First-principles data

compound  space group  functional  remark  formation enthalpy [eV/atom]
ScZrAl4  F-43m  PET-OMat-S (machine-learned potential)  -  -0.52
Au1 Ba1 O2  C2/m, no. 12  r2SCAN  -  -1.67
La5Si2O12  C2/m  WC  doubtful: it includes the strain energy of another functional's geometry  -3.21
Cu4 Pt1 Ti1  F-43m, no. 216  PET-OMat-S (machine-learned potential)  -  -0.26